Computed values

clean W(110), surface W atom (bonded to 10 W, and to C of the adsorbate; 0.1 Å above the adsorbate-free surface's top heavy atom; one of 3 alike) beside the adsorbed product of the step Co(C5H5)(CO)* → Co(C5H5)* + CO* (earlier: CoCp(CO)2 dissociates at its bond to CO), coverage 0.88 per nm²; RPBE ΔSCF on r2SCAN+rVV10 geometries (remark: its lab check passed, but had no case like this; the product may have lower forms); W 4f7/2 core-level binding energy relative to E_F (calibrated against one experimental peak): 31.20 eV; W 4f7/2 chemical shift referenced to the substrate's own W 4f7/2 line: -0.19 eV